Simulation summary

formula	space group	functional	remark	excess enthalpy over a mechanical mixture of Fd-3m Ge3N4 and Fd-3m Hf3N4 [meV atom⁻¹]
HfGe2N4	Fd-3m	vdW-DF-C09	doubtful: it includes the strain energy of another functional's geometry	138.1